First-principles data

Calculations on IrCp(CO)2 adsorbed on Ir(111) precovered with 5.6 NH per nm² (cell cross-section 1.61 nm^2) with RPBE//rev-vdW-DF2 (remark: the same calculation in rev-vdW-DF2 missed its lab check on clean surfaces; the layer rearranges into a lower form than its reference; an adsorbate's ring lies on the surface, and has nearly left its metal; the layer has a lower arrangement that the search missed; the search may have missed a lower arrangement of the layer; it binds differently on the clean surface) yield a weakening of adsorption relative to the clean surface (positive if weaker) of 1.02 eV. With RPBE//rev-vdW-DF2, we obtain for MoBr4 adsorbed on Mo(110) with a precoverage of 7.1 CH3 nm⁻² (cell cross-section 1.12 nm^2) (remark: the same calculation in rev-vdW-DF2 missed its lab check on clean surfaces; an adsorbed state may be short-lived; it may split as it lands) a weakening of adsorption relative to the clean surface (positive if weaker) of 5.48 eV. Calculations on atomic Cl adsorbed on Ni/Si-terminated NiSi(111) precovered with 1.3 iPr-amd per nm² (1.54 nm² cell, iPr-amd: N,N'-diisopropylacetamidinate) with optB88-vdW//rev-vdW-DF2 (remark: the same calculation in rev-vdW-DF2 missed its lab check on clean surfaces; the clean surface's cell may differ in width) yield a weakening of adsorption relative to the clean surface (positive if weaker) of -0.05 eV. Calculations on COOH adsorbed on the (0001) surface of Ru precovered with 3.1 Me-amd per nm² (1.59 nm² cell, Me-amd: N,N'-dimethylacetamidinate) with rev-vdW-DF2 (remark: this method missed its lab check on clean surfaces; the clean surface's cell may differ in width) yield a weakening of adsorption relative to the clean surface (positive if weaker) of 0.20 eV. With RPBE//rev-vdW-DF2, we obtain for NH2 adsorbed on the (111) surface of Rh precovered with 2.5 Me-amd per nm² (1.57 nm² cell, Me-amd: N,N'-dimethylacetamidinate) (remark: the same calculation in rev-vdW-DF2 missed its lab check on clean surfaces; the clean surface's cell may differ in width) a weakening of adsorption relative to the clean surface (positive if weaker) of 0.24 eV. Calculations on SiH3CH3/CoSi(100) (Co/Si termination, acac precoverage 2.6 × 10¹⁴ cm⁻²) (1.56 nm² cell, acac: acetylacetonate) with optB88-vdW//rev-vdW-DF2 (remark: the same calculation in rev-vdW-DF2 missed its lab check on clean surfaces; it may split as it lands; the clean surface's cell may differ in width; it binds differently on the clean surface) yield a weakening of adsorption relative to the clean surface (positive if weaker) of 0.64 eV. Calculations on TaI5 adsorbed on the Si-terminated TaSi2(10-12) surface pre-covered by 7.9 Cl nm⁻² (cell cross-section 1.53 nm^2) with rev-vdW-DF2 (remark: this method missed its lab check on clean surfaces; the surface itself rearranges; the layer rearranges into a lower form than its reference; an adsorbed state may be short-lived; may include a further rebuilding of the surface; the clean surface was searched harder than the layer; it binds differently on the clean surface) yield a weakening of adsorption relative to the clean surface (positive if weaker) of 2.27 eV. With r²SCAN+rVV10//rev-vdW-DF2, we obtain for SiH3Cl* on Si-terminated NbSi2(10-12) precovered by N(CH3)2* at 3.9 nm⁻² (cell cross-section 1.53 nm^2) (remark: the same calculation in rev-vdW-DF2 missed its lab check on clean surfaces; an adsorbed state may be short-lived; it binds differently on the clean surface) a weakening of adsorption relative to the clean surface (positive if weaker) of 0.69 eV. With r²SCAN+rVV10//rev-vdW-DF2, we obtain for SiH3Cl adsorbed on the Si-terminated Mo3Si(110) surface pre-covered by 5.9 I nm⁻² (cell cross-section 1.35 nm^2) (remark: the same calculation in rev-vdW-DF2 missed its lab check on clean surfaces; it binds differently on the clean surface) a weakening of adsorption relative to the clean surface (positive if weaker) of 1.45 eV. Calculations on Cu(P(CH3)3)Cp adsorbed on Al-terminated θ-CuAl2(001) precovered with 6.0 C2H5 per nm² (cell cross-section 1.83 nm^2) with RPBE//rev-vdW-DF2 (remark: the same calculation in rev-vdW-DF2 missed its lab check on clean surfaces; the search may have missed a lower arrangement of the layer; it binds differently on the clean surface) yield a weakening of adsorption relative to the clean surface (positive if weaker) of 0.76 eV. Calculations on CoCl on the Al/Co-terminated CoAl(110) surface at an initial Co adatom coverage of 17.6 nm⁻² (cell cross-section 0.91 nm^2) with optB88-vdW//rev-vdW-DF2 (remark: the same calculation in rev-vdW-DF2 missed its lab check on clean surfaces; an adsorbed state may be short-lived; the program warned about an electronic state) yield a weakening of adsorption relative to the clean surface (positive if weaker) of -0.28 eV. Calculations on ScI3 adsorbed on the C2H5-precovered (5.2 nm⁻²), Al/Sc-terminated Al3Sc(111) surface (cell cross-section 1.16 nm^2) with rev-vdW-DF2 (remark: this method missed its lab check on clean surfaces; it binds differently on the clean surface) yield a weakening of adsorption relative to the clean surface (positive if weaker) of 2.20 eV. With optB88-vdW//rev-vdW-DF2, we obtain for Co(CH2CHCH2)(CO)3(ads) on CoSi2(111) with Si termination and a precoverage of 16.1 Si/nm² (cell cross-section 1.49 nm^2) (remark: the same calculation in rev-vdW-DF2 missed its lab check on clean surfaces; it binds differently on the clean surface) a weakening of adsorption relative to the clean surface (positive if weaker) of -0.36 eV. With RPBE//rev-vdW-DF2, we obtain for SiH3SiHSiH3 adsorbed on Ru/Si-terminated CsCl-type RuSi(110) precovered with 3.1 PF3 per nm² (0.97 nm² cell) (remark: the same calculation in rev-vdW-DF2 missed its lab check on clean surfaces; an adsorbate has partly split; an adsorbed state may be short-lived; a bond is so stretched that an adsorbate may be little more than its pieces) a weakening of adsorption relative to the clean surface (positive if weaker) of 1.55 eV. With RPBE//rev-vdW-DF2, we obtain for atomic H adsorbed on Al-terminated RuAl(100) precovered with 1.9 chd per nm² (1.61 nm² cell, chd: 1,3-cyclohexadiene) (remark: the same calculation in rev-vdW-DF2 missed its lab check on clean surfaces; the program warned about an electronic state; the clean surface's cell may differ in width) a weakening of adsorption relative to the clean surface (positive if weaker) of 0.11 eV. Calculations on adsorbed SiHCl2 on the Si-terminated (111) surface of C54-phase TiSi2 at a C6H6 precoverage of 1.7 nm⁻² (cell cross-section 1.82 nm^2) with r²SCAN+rVV10//rev-vdW-DF2 (remark: the same calculation in rev-vdW-DF2 missed its lab check on clean surfaces; the clean surface's cell may differ in width) yield a weakening of adsorption relative to the clean surface (positive if weaker) of -0.22 eV. With RPBE//rev-vdW-DF2, we obtain for WCl6 adsorbed on the silicon-terminated (112) face of tetragonal WSi2 already covered with 4.8 iodine atoms per square nanometer (cell cross-section 1.24 nm^2) (remark: the same calculation in rev-vdW-DF2 missed its lab check on clean surfaces; the layer rearranges into a higher form than its reference, and a lower one may exist; an adsorbed state may be short-lived; it binds differently on the clean surface) a weakening of adsorption relative to the clean surface (positive if weaker) of 2.16 eV.